We ran CCSD(T)//ωB97X-D3(BJ) on the gas-phase dissociative ionization e⁻ + MnS2 → MnS⁺ + S + 2 e⁻ (remark: not checked against measurements) and found that its thermochemical threshold at 0 K is 10.89 eV. When a B substitutional on Si (BSi) in alpha-quartz silicon dioxide (space group P3_221, No. 154) (charge 0, spin 1/2, about C1 symmetry, nucleus: Si with 4 O at 1.61 to 1.62 Å, 3.54 Å from the atom with the most spin) is calculated with PBEsol on HSE06 geometries, the atomic spin population (Voronoi partitioning) is 0.000 electrons.